monoclinic Sc<sub>4</sub>N<sub>2</sub>O<sub>3</sub> [C2/m, monoclinic]
functional: PET-OMat-S+D3(BJ) (machine-learned potential)
remark: without LO-TO splitting
top optical phonon: 771 cm-1

Cd2Hg2ZnSe5 [R3m], -1.2% biaxial strain in the (10-10) plane
functional: GGA-PBEsol
remark: without LO-TO splitting
top optical phonon: 220 cm-1

rhombohedral LaPdNiZn [R3m, rhombohedral]
functional: vdW-DF
remark: without LO-TO splitting
top optical phonon: 205 cm-1

IrIn6 [P4/mmm], at 1 GPa
functional: MACE-MPA-0 (machine-learned potential)
remark: without LO-TO splitting
top optical phonon: 151 cm-1

tetragonal Li<sub>2</sub>AgAsS<sub>4</sub> [I-42m, tetragonal]
functional: GGA-PBEsol
remark: without LO-TO splitting
top optical phonon: 403 cm-1

trigonal Zr<sub>3</sub>SeTe<sub>5</sub> [P3m1, trigonal], ε<sub>biax</sub> = +1.6% in the (0001) plane
functional: r2SCAN+D3(BJ)
remark: without LO-TO splitting
top optical phonon: 225 cm-1

trigonal ZrSn<sub>2</sub>S<sub>2</sub>Se<sub>4</sub> [P3m1, trigonal]
functional: rVV10
remark: without LO-TO splitting
top optical phonon: 307 cm-1

tetragonal LaMg<sub>2</sub>Cu<sub>2</sub> [I4/mmm, tetragonal]
functional: MACE-MPA-0 (machine-learned potential)
remark: without LO-TO splitting
top optical phonon: 272 cm-1

trigonal Ga<sub>2</sub>AlP<sub>2</sub>As [P-3m1, trigonal], P = 6 GPa
functional: GGA-PBEsol
remark: without LO-TO splitting
top optical phonon: 306 cm-1

cubic Li<sub>2</sub>CdF<sub>6</sub> [Fm-3m, cubic]
functional: GGA-PBEsol
remark: without LO-TO splitting
top optical phonon: 518 cm-1

trigonal Nb<sub>2</sub>W<sub>3</sub>Mo<sub>4</sub> [P-3m1, trigonal], ε<sub>biax</sub> = -0.5% in the (0001) plane
functional: r²SCAN
remark: without LO-TO splitting
top optical phonon: 258 cm-1

gamma'-MoC [P63/mmc]
functional: PET-OMat-S (machine-learned potential)
remark: without LO-TO splitting
top optical phonon: 708 cm-1